{"formula": "orthorhombic Cr₂Sc₃Si₃", "sg": "Cmcm", "case": "j: 0.45, double counting: fixed, kelvin: 600", "xc": "PBEsol+DMFT at 600 K with J = 0.45 eV and a fixed double counting, paramagnetic", "energy gap from paramagnetic DMFT [eV]": 0.0, "DMFT mass renormalization": 1.8, "DMFT Sommerfeld coefficient C_el/T per formula unit [mJ/(mol K²)]": 68.4, "largest persistent on-site moment along one axis in the paramagnetic DMFT solution [μB]": 1.1, "largest unscreened (instantaneous) local moment along one axis within DMFT [μB]": 2.19}